Computed values

Crystal; Symmetry; System; Theory; Remark; Result
Al2NP; Pmn21, No. 31; -; vdW-DF2; doubtful; directionally averaged hole effective mass (harmonic mean) 0.438 m_e
HfPt2Si2; I4/mmm, No. 139; on the lattice of HfNi2Si2; MACE-MPA-0 (machine-learned potential); without LO-TO splitting; highest phonon wavenumber at q = 0 (without LO–TO splitting) 729 cm⁻¹
TiZn2Si; P4/mmm, No. 123; -; LDA; -; enthalpy of formation -0.39 eV atom⁻¹
Y3InS; Pm-3m, No. 221; -; WC; -; mean density of states in a window of roughly ±0.2 eV centred on E_F 0.499 states/eV per atom
Pb5Se4Te; R-3m, No. 166; -; HSE06; -; enthalpy of formation -0.58 eV atom⁻¹
Y3RuAu2; P4/mmm; -; SevenNet-0 (machine-learned potential); -; minimum optical phonon frequency ω_min at the Γ point (imaginary modes negative) 40.84 cm⁻¹
MgHgS2; R3m; -; PET-OMAD-S (machine-learned potential); -; "elastic stiffness coefficient c44 13.84 GPa; ν_H 0.377; longitudinal wave velocity of the polycrystalline aggregate 3.920 km/s; polycrystalline shear wave velocity 1.743 km/s; elastic Debye temperature θ_D 203.4 K"
In5As2Sb3; Imm2, No. 44; -4.5% biaxial strain in the (001) plane, other dimensions held; PBEsol; without LO-TO splitting; highest phonon wavenumber at q = 0 (without LO–TO splitting) 238 cm⁻¹